First-principles data

Compound & Space group & Case & Functional & Remark & Result \\
\hline
Au$_{3}$In$_{5}$Sb & Imm2, No. 44 & (010)-oriented surface, 20.9 Å thick layer & r2SCAN meta-GGA & - & electronic density of states near the Fermi level (within about 0.2 eV) 0.369 states/eV per atom \\
LaNi$_{4}$Zn$_{2}$ & I4/mmm, No. 139 & (100)-oriented surface, 9.3 Å thick layer & HSE06 hybrid DFT & - & electronic density of states near the Fermi level (within about 0.2 eV) 0.420 states/eV per atom \\
hcp calcium metal & - & (0001)-oriented surface, 19.2 Å thick layer & r2SCAN meta-GGA & - & electronic density of states near the Fermi level (within about 0.2 eV) 1.302 states/eV per atom \\
Au$_{3}$Cu & R$\bar{3}$m, No. 166 & - & BEEF-vdW & - & electronic density of states near the Fermi level (within about 0.2 eV) 0.283 states/eV per atom; mean Fermi velocity ⟨v$_{F}$⟩ 12.18 10⁵ m/s \\
HoTl$_{3}$ & Pm$\bar{3}$m, No. 221 & - & DFT (PBEsol) & - & electronic density of states near the Fermi level (within about 0.2 eV) 2.235 states/eV per atom; mean Fermi velocity ⟨v$_{F}$⟩ 2.139 10⁵ m/s; spin polarization around the Fermi energy -76.39 %; largest local spin magnetic moment μ$_{spin}$ 3.570 Bohr magnetons \\
TaW$_{2}$Mo & Immm, No. 71 & - & OFR2 & - & electronic density of states near the Fermi level (within about 0.2 eV) 0.409 states/eV per atom; mean Fermi velocity ⟨v$_{F}$⟩ 7.535 10⁵ m/s \\
Sc2Au3Ag & P4mm & (110) surface, 5.0 Å film & HSEsol & - & electronic density of states near the Fermi level (within about 0.2 eV) 0.517 states/eV per atom \\
Cr2AlC & R-3m & (11-20) surface, 8.4 Å film & r2SCAN meta-GGA & - & electronic density of states near the Fermi level (within about 0.2 eV) 0.430 states/eV per atom; spin polarization around the Fermi energy 41.73 %; largest local spin magnetic moment μ$_{spin}$ 2.721 Bohr magnetons \\
ordered Ba$_{0.5}$Sr$_{0.5}$ & Fd$\bar{3}$m, No. 227 & (311)-oriented surface, 11.5 Å thick layer & MS1 & - & electronic density of states near the Fermi level (within about 0.2 eV) 1.574 states/eV per atom \\
Ti$_{2}$TaNi & P4/mmm, No. 123 & - & r2SCAN+rVV10 & - & electronic density of states near the Fermi level (within about 0.2 eV) 0.823 states/eV per atom; mean Fermi velocity ⟨v$_{F}$⟩ 2.731 10⁵ m/s \\
BaSr$_{2}$Pd$_{2}$ & Cmc2$_{1}$, No. 36 & (100)-oriented surface, 6.7 Å thick layer & DFT (PBEsol) & - & electronic density of states near the Fermi level (within about 0.2 eV) 0.735 states/eV per atom \\
Ni$_{5}$In & Cmmm, No. 65 & (100)-oriented surface, 5.5 Å thick layer & HSE06 hybrid DFT & - & electronic density of states near the Fermi level (within about 0.2 eV) 0.269 states/eV per atom; spin polarization around the Fermi energy 13.65 %; largest local spin magnetic moment μ$_{spin}$ 1.049 Bohr magnetons \\
Ca2In2Bi3 & - & (001) film, about 10 Å thick ({0001} on the underlying hexagonal axes), with Ga for the outermost In & r2SCAN meta-GGA & - & electronic density of states near the Fermi level (within about 0.2 eV) 0.463 states/eV per atom \\
Ca$_{4}$YIn$_{5}$ & P4/mmm, No. 123 & (110)-oriented surface, 10.7 Å thick layer & SOGGA & doubtful & electronic density of states near the Fermi level (within about 0.2 eV) 0.703 states/eV per atom \\
Zr$_{4}$SnC$_{2}$Sb & P$\bar{6}$m2, No. 187 & (11$\bar{2}$0)-oriented surface, 5.1 Å thick layer & DFT-LDA & doubtful & electronic density of states near the Fermi level (within about 0.2 eV) 0.634 states/eV per atom \\
NbW2S5Te & Cm & sheet, 2 layers & DFT-LDA & - & electronic density of states near the Fermi level (within about 0.2 eV) 0.372 states/eV per atom \\
ZrInTe & I4/mmm, No. 139 & (100)-oriented surface, 8.0 Å thick layer & HSE06 hybrid DFT & doubtful & electronic density of states near the Fermi level (within about 0.2 eV) 0.495 states/eV per atom \\
Rh2InP & Pmmn & (100) surface, 3.5 Å film & r2SCAN meta-GGA & doubtful & electronic density of states near the Fermi level (within about 0.2 eV) 0.363 states/eV per atom \\
MnPdP & P4/nmm, No. 129 & (100)-oriented surface, 5.4 Å thick layer & HSE12s & - & electronic density of states near the Fermi level (within about 0.2 eV) 0.335 states/eV per atom; spin polarization around the Fermi energy 78.11 %; largest local spin magnetic moment μ$_{spin}$ 4.353 Bohr magnetons \\
TaNiSi & R$\bar{3}$m, No. 166 & - & r2SCAN meta-GGA & - & electronic density of states near the Fermi level (within about 0.2 eV) 0.517 states/eV per atom \\
SrMgPtGa2 & Imm2 & (100) surface, 8.7 Å film & HSE06 hybrid DFT & - & electronic density of states near the Fermi level (within about 0.2 eV) 0.528 states/eV per atom \\
Y$_{4}$PdNi & C2/c, No. 15 & (001)-oriented surface, 5.1 Å thick layer & r2SCAN+rVV10 & - & electronic density of states near the Fermi level (within about 0.2 eV) 0.974 states/eV per atom \\
CaMgAgGa & F$\bar{4}$3m, No. 216 & (110)-oriented surface, 12.2 Å thick layer & vdW-DF3-opt2 & - & electronic density of states near the Fermi level (within about 0.2 eV) 0.509 states/eV per atom \\
Zr$_{3}$InC & C2/m, No. 12 & (100)-oriented surface, 9.7 Å thick layer & r2SCAN meta-GGA & - & electronic density of states near the Fermi level (within about 0.2 eV) 0.715 states/eV per atom \\
Pd2P & Fm-3m & (111) surface, 13.0 Å film & HSE06 hybrid DFT & doubtful & electronic density of states near the Fermi level (within about 0.2 eV) 0.460 states/eV per atom \\
Sc4ZrN4 & I4/m & (100) surface, 10.7 Å film & HSE06 hybrid DFT & - & electronic density of states near the Fermi level (within about 0.2 eV) 0.293 states/eV per atom \\
Rh$_{4}$Cu & I4/m, No. 87 & - & DFT (PBEsol) & - & electronic density of states near the Fermi level (within about 0.2 eV) 1.150 states/eV per atom; G$_{VRH}$ 131.7 GPa; polycrystalline Young's modulus (Hill) 339.4 GPa; elastic stiffness coefficient c$_{11}$ 410.6 GPa; elastic stiffness coefficient c$_{12}$ 185.7 GPa; elastic stiffness coefficient c$_{13}$ 204.8 GPa \\
HfPd$_{5}$In$_{4}$ & P4/mmm, No. 123 & - & HSE12s & - & electronic density of states near the Fermi level (within about 0.2 eV) 0.274 states/eV per atom \\
IrGe$_{4}$ & Ccce, No. 68 & (001)-oriented surface, 11.4 Å thick layer & optB88-vdW & - & electronic density of states near the Fermi level (within about 0.2 eV) 0.447 states/eV per atom \\
AuNiBi$_{2}$ & P$\bar{3}$m1, No. 164 & (10$\bar{1}$0)-oriented surface, 15.0 Å thick layer & DFT-LDA & doubtful & electronic density of states near the Fermi level (within about 0.2 eV) 0.496 states/eV per atom \\
CeO (cerium monoxide) & Fm$\bar{3}$m, No. 225 & (001)-oriented surface, 12.3 Å thick layer & SCAN+rVV10 & - & electronic density of states near the Fermi level (within about 0.2 eV) 1.408 states/eV per atom \\
K$_{4}$PdAs$_{2}$ & R$\bar{3}$m, No. 166 & - & WC & - & electronic density of states near the Fermi level (within about 0.2 eV) 0.812 states/eV per atom \\